r2SCAN+rVV10//rev-vdW-DF2 gives HCOOH adsorbed on Rh(211) precovered with 1.7 acac per nm² (1.78 nm² cell, acac: acetylacetonate) (remark: the same calculation in rev-vdW-DF2 missed its lab check on clean surfaces; the slab's lower magnetic state isn't used) an adsorption energy (negative if bound) of -1.15 eV.
RPBE-D3//r2SCAN+rVV10 gives SiMe3(NMe2) adsorbed on GaN(10-10), with one NH2 on each top Ga and one H on each top N (associative (non-dissociative) adsorption at 1.01 nm⁻²) (remark: not checked against measurements) an adsorption energy (negative if bound) of -0.60 eV.
r2SCAN+rVV10 predicts that pyridine adsorbed on β-Si3N4(0001) with 6.0 Cl and 6.0 NH per nm² (coverage 0.67 per nm², intact) (remark: not checked against measurements) has an adsorption energy (negative if bound) of -0.33 eV.
HSE06-D3//r2SCAN+rVV10 gives GaMe3 adsorbed on bare monoclinic WO3(001) (associative (non-dissociative) adsorption at 0.92 nm⁻²) (remark: not checked against measurements; at best metastable, as a reacted form is lower in r2SCAN+rVV10) an adsorption energy (negative if bound) of -0.82 eV.
RPBE//rev-vdW-DF2 predicts that the SiH4 adsorbate on a tetragonal MoSi2(112) slab with Si termination and a pre-existing Cl adlayer of 4.8 atoms nm⁻² (lateral cell area: 1.24 nm²) (remark: the same calculation in rev-vdW-DF2 missed its lab check on clean surfaces) has an adsorption energy (negative if bound) of 0.23 eV and a change in adsorption energy from the clean surface (positive if weaker) of 0.13 eV.
RPBE//rev-vdW-DF2 gives an adsorbed F atom on the mixed Al–Rh termination of RhAl(110) in the presence of preadsorbed C (7.9 atoms nm⁻²) (lateral cell area: 1.01 nm²) (remark: the same calculation in rev-vdW-DF2 missed its lab check on clean surfaces; the surface itself rearranges; the layer rearranges into a higher form than its reference, and a lower one may exist; an adsorbed state may be short-lived; the layer has a lower arrangement that the search missed; may include a further rebuilding of the surface; the layer is metastable) an adsorption energy (negative if bound) of -5.54 eV and a change in adsorption energy from the clean surface (positive if weaker) of -1.24 eV.
r2SCAN+rVV10 gives CO on AlN(0001) where there are three F to every four outermost Al atoms (associative (non-dissociative) adsorption at 1.00 nm⁻²) (remark: not checked against measurements; the slab has an unscreened polarization field; a bond of the surface opens) an adsorption energy (negative if bound) of -1.16 eV.
r2SCAN+rVV10 predicts that AlEt3 adsorbed on aminated monoclinic HfO2(001), with 3.8 bridging NH2 and 3.8 bridging OH per nm² (associative (non-dissociative) adsorption at 0.95 nm⁻²) (remark: not checked against measurements; counts from the monomer, though the vapour can be largely dimers; the surface is metastable, as it has a lower form) has an adsorption energy (negative if bound) of -1.82 eV.
RPBE-D3//r2SCAN+rVV10 gives Ru(EtCp)2 adsorbed on hydroxylated hexagonal La2O3(0001), with 10.0 OH per nm² (associative (non-dissociative) adsorption at 0.83 nm⁻²) (remark: not checked against measurements; one of several forms of this termination; the surface is metastable, as it has a lower form) an adsorption energy (negative if bound) of -1.04 eV.
rev-vdW-DF2 gives SiH4(ads) on (Co,Si)-terminated CoSi(100) (Si precoverage = 13.7 atoms/nm²) (lateral cell area: 1.17 nm²) (remark: this method missed its lab check on clean surfaces) an adsorption energy (negative if bound) of -0.27 eV.
rev-vdW-DF2 predicts that HN(CH3)2 on the Al-terminated (100) surface of NiAl (remark: this method missed its lab check) has an adsorption energy (negative if bound) of -1.41 eV and a formation energy (against CH4(g), NH3(g) and H2(g)) of 0.48 eV.
rev-vdW-DF2 gives Mo(CO)6 on H-precovered Mo(321) (10.8 H/nm²) (lateral cell area: 1.67 nm²) (remark: this method missed its lab check on clean surfaces; it may split as it lands) an adsorption energy (negative if bound) of -3.67 eV.